Calculated properties

## m-hafnium oxide, Ta-N pair (Ta<sub>Hf</sub>–N<sub>i</sub>), charge +1, spin 1/2, about C1 symmetry, nucleus: Hf with 6 O at 2.03 to 2.24 Å and 1 N at 2.20 Å, 2.2 Å from the atom with the most spin
HSE06 results
remark: this charge is never the stable one
net unpaired spin inside the atomic Voronoi polyhedron: 0.002 electrons
d-projected spin magnetization within the atom's PAW sphere: -0.002 electrons

## 4H-silicon carbide in P6<sub>3</sub>mc, no. 186, Si-site Ca, 4H polytype, charge 0, spin 1, on the quasi-cubic site of Si, about Cs symmetry, nucleus: Si with 4 C at 1.85 to 1.88 Å, 1.85 Å from the atom with the most spin, mean of 2 alike
PBEsol on HSE06 geometries results
net unpaired spin inside the atomic Voronoi polyhedron: 0.005 electrons